With vdW-DF-cx, we obtain for ZnSiPAs (space group R3m) (-3% biaxial strain in the (0001) plane) a cell volume per atom of 20 Å3/atom.

Calculations on Ni$_{4}$GeSi$_{3}$ (space group R3) (-1.2% uniaxial strain along [1-100]) with LDA yield a cell volume per atom of 11 Å3/atom.